Se₂SnTe₂Zr (C2/m)
functional: r2SCAN+D3(BJ)
remark: doubtful: it relaxed to a cell whose proportions differ from the given one's by over 8%
bulk modulus: 22 GPa

Al₂Ca₂MgTl₄ (P1̄), ordered P1̄ structure with 67% unlike-atom pairs
functional: PET-OMAD-S (machine-learned potential)
bulk modulus: 40 GPa

Pd₂Ta₅V (P4̄m2)
functional: MACE-MPA-0 (machine-learned potential)
bulk modulus: 207 GPa

BiK₄Na₂P (P6̄m2), lattice fixed to that of K₄Na₂AsBi
functional: DFT (PBEsol)
bulk modulus: 14 GPa

CaO₄Pb₃ (Cmmm)
functional: r2SCAN meta-GGA
bulk modulus: 102 GPa

InSSbSe₂ (P3m1)
functional: rev-vdW-DF2
bulk modulus: 36 GPa

AuCaF₅ (P1̄)
functional: PBE0+SOC
bulk modulus: 15 GPa

Au₄Cr₃Pt (P2/m)
functional: DFT (PBEsol)
bulk modulus: 161 GPa

N₂TlV (Fd3̄m)
functional: SG4
bulk modulus: 117 GPa

BaCaCu₄O₆ (P2₁/m), lattice fixed to that of CaPbCu₄O₆
functional: DFT (PBEsol)
remark: doubtful: the k-mesh, or the interpolation on it, may be too coarse
bulk modulus: 69 GPa

CaZn (Pm3̄m)
functional: vdW-DF-cx
bulk modulus: 50 GPa

Co₂InMn (Fm3̄m), lattice fixed to that of MnCo₂Al
functional: HSE06 hybrid DFT
remark: doubtful
bulk modulus: 154 GPa